Computed values

With r2SCAN on r2SCAN+rVV10 geometries, we obtain for the reaction Si-O + HCl → Si-Cl + H-O of one molecule with one Si-O bond in F-doped silicon oxide (SiOF) with 7 at.% F (amorphous Si₃₆F₈O₆₈ model) (at one 1.62 Å bond picked for a low product, with the attacked Si bonded to 1 F and 3 O, and the leaving O to 2 Si at an angle of 135° to the bond) (remark: the same calculation in r2SCAN+rVV10 missed its lab check on reaction energies; the glass is a bond-switching model) a reaction energy (from the free gas and the empty glass, negative if favourable) of -0.02 eV.
Calculations on Zn single atom + 2 V_Se2 (adjacent columns) in free-standing 1H-WSe₂ monolayer with RPBE on r2SCAN+rVV10 geometries (remark: the same calculation in r2SCAN+rVV10 missed its lab check) yield a binding energy (at its deepest site, against the free atom, positive if bound) of 0.15 eV, an energy relative to the free atom (at the transition state for passing through) of 1.12 eV, an energy relative to an adatom on the pristine sheet (at its deepest site) of -0.28 eV and an energy relative to an adatom on the pristine sheet (at the transition state for passing through) of 0.99 eV.